DFT results

Crystal; Symmetry; Theory; Bulk modulus [GPa]
Pd5 V4; I4/mmm, tetragonal; r²SCAN; 165
ordered Ba0.25Sr0.75Mg; P4/mmm, tetragonal; r²SCAN; 19
B4 Fe5 Zr2; Fmmm, orthorhombic; r²SCAN; 188
Bi3 Cl4 Gd1 O4; Pmm2, orthorhombic; r2SCAN+rVV10; 60
Co6 Ir1 Pt1; P-6m2, hexagonal; r²SCAN; 240
MnAlF5; C2/c; r2SCAN+U; 82
Au4 Y1 Zn2 Zr1; P4/mmm, tetragonal; r²SCAN; 120
N1 P3 S3 Y8; R-3m, rhombohedral; r²SCAN; 90
SrIr4P3; P4/mmm; r²SCAN; 141
NaYb(BH4)4; C2/c; r²SCAN; 8
C11H14Ag2I3NS2; P-1, triclinic; r2SCAN+rVV10; 13
Al5 Ni1 Pd1 Zr1; I4mm, tetragonal; r²SCAN; 130